Computed values

According to HSE06, Ni5Ga2Sb [I4/mmm] (remark: doubtful: the average over energy may be far from the value at the Fermi level itself, and can even change the other way) has a density of states within about 0.2 eV of the Fermi level of 0.394 states/eV per atom.
According to PBEsol, a (100)-cut slab of GeZr2 (about 8 Å thick) has a density of states within about 0.2 eV of the Fermi level of 1.182 states/eV per atom.
At the r2SCAN level, a (100)-oriented AgBiSTe surface [P4/nmm] (11.7 Å film) shows a density of states within about 0.2 eV of the Fermi level of 0.065 states/eV per atom.
At the r2SCAN level, a (10-10)-oriented Au3Rh2Zn4 surface [P-3m1] (7.4 Å film) (remark: doubtful) shows a density of states within about 0.2 eV of the Fermi level of 0.386 states/eV per atom.
At the TASK level, a (11-20)-oriented LaSi2SrZn2 surface [P-3m1] (6.3 Å film) shows a density of states within about 0.2 eV of the Fermi level of 0.293 states/eV per atom.
According to r2SCAN, the (010) surface of HfZrVN3 [Imm2] (6.7 Å film) has a density of states within about 0.2 eV of the Fermi level of 0.283 states/eV per atom, a spin polarisation near the Fermi level of 15.48 % and a largest spin moment on one atom of 1.972 μB.
According to r2SCAN, NiAgCu2 [I4/mmm] has a density of states within about 0.2 eV of the Fermi level of 0.432 states/eV per atom and a mean Fermi velocity of 5.843 10⁵ m/s.
At the rMS-RPBEl level, a (010)-oriented Ag2GaInSr surface [Imm2] (4.5 Å film) shows a density of states within about 0.2 eV of the Fermi level of 0.544 states/eV per atom.
According to r2SCAN, the (010) surface of Co4PdNi [Amm2] (7.6 Å film) has a density of states within about 0.2 eV of the Fermi level of 0.841 states/eV per atom, a spin polarisation near the Fermi level of -64.02 % and a largest spin moment on one atom of 2.194 μB.
According to r2SCAN, a (10-11)-oriented Pt2Sn3 surface [R-3c] (11.1 Å film) (remark: doubtful) has a density of states within about 0.2 eV of the Fermi level of 0.504 states/eV per atom.
At the HSE06 level, a (10-10)-oriented Cu2GePd6 surface [P-62m] (6.3 Å film) shows a density of states within about 0.2 eV of the Fermi level of 0.252 states/eV per atom.
According to HSE06, a (001)-oriented GeLa3S2 surface [Immm] (18.8 Å film) has a density of states within about 0.2 eV of the Fermi level of 0.300 states/eV per atom.
According to BEEF-vdW, a (100)-oriented AgLaZn2 surface [Pnma] (10.5 Å film) has a density of states within about 0.2 eV of the Fermi level of 0.757 states/eV per atom.
According to PBEsol, AgCu5Ni [R3m] has a density of states within about 0.2 eV of the Fermi level of 0.456 states/eV per atom, a spin polarisation near the Fermi level of -12.44 % and a largest spin moment on one atom of 0.228 μB.
According to HSE06, Al5SrZn2 [Immm] has a density of states within about 0.2 eV of the Fermi level of 0.205 states/eV per atom.
At the r2SCAN level, a (001)-oriented Mo2O6W surface [P4_2/mnm] (12.1 Å film) shows a density of states within about 0.2 eV of the Fermi level of 0.363 states/eV per atom.
At the r2SCAN level, the (110) surface of BaZn [Pm-3m] (5.6 Å film) shows a density of states within about 0.2 eV of the Fermi level of 1.124 states/eV per atom.
At the BEEF-vdW level, InZnZr2 [I4/mmm] shows a density of states within about 0.2 eV of the Fermi level of 0.783 states/eV per atom and a mean Fermi velocity of 4.138 10⁵ m/s.
At the SOGGA level, the (10-10) surface of Ti2Rh3Cu [P-3m1] (7.4 Å film) shows a density of states within about 0.2 eV of the Fermi level of 0.783 states/eV per atom.
According to r2SCAN, a (010)-oriented La2RhSn4 surface [Amm2] (9.2 Å film) has a density of states within about 0.2 eV of the Fermi level of 0.552 states/eV per atom.
According to rVV10, an isolated sheet of Mo2Nb2S10W [Cm] (1 layer) has a density of states within about 0.2 eV of the Fermi level of 0.385 states/eV per atom.
According to HSE06, CGaV2 [P6_3/mmc] has a density of states within about 0.2 eV of the Fermi level of 0.426 states/eV per atom.
At the BEEF-vdW level, a (100)-oriented B4Mn2Mo surface [Immm] (6.0 Å film) shows a density of states within about 0.2 eV of the Fermi level of 0.382 states/eV per atom, a spin polarisation near the Fermi level of -13.78 % and a largest spin moment on one atom of 2.690 μB.
According to TASK, Al2LaMgPt4 [R-3m] has a density of states within about 0.2 eV of the Fermi level of 0.328 states/eV per atom.
According to PBEsol, the (10-10) surface of LiTiTe2 [P-3m1] (10.1 Å film) has a density of states within about 0.2 eV of the Fermi level of 0.518 states/eV per atom, a spin polarisation near the Fermi level of -3.08 % and a largest spin moment on one atom of 0.650 μB.
At the PBEsol level, a (001)-oriented ScZr8 surface [I4/mmm] (8.8 Å film) shows a density of states within about 0.2 eV of the Fermi level of 1.928 states/eV per atom.
According to r2SCAN, NiPRh [P-62m] has a density of states within about 0.2 eV of the Fermi level of 0.431 states/eV per atom.
At the HSE06 level, the (110) surface of Hf5Te4 [I4/m] (7.5 Å film) shows a density of states within about 0.2 eV of the Fermi level of 0.189 states/eV per atom.
At the MS-B86bl level, the (11-20) surface of Hf2ZrC2N [P3m1] (9.8 Å film) shows a density of states within about 0.2 eV of the Fermi level of 0.293 states/eV per atom.
According to r2SCAN, CoLa6Rh [R-3] has a density of states within about 0.2 eV of the Fermi level of 1.025 states/eV per atom.
At the r2SCAN level, Cu2LaMg [P6_3/mmc] shows a density of states within about 0.2 eV of the Fermi level of 0.713 states/eV per atom.
According to HSEsol, the (010) surface of BaLa5Sb6 [C2/m] (13.9 Å film) has a density of states within about 0.2 eV of the Fermi level of 0.295 states/eV per atom.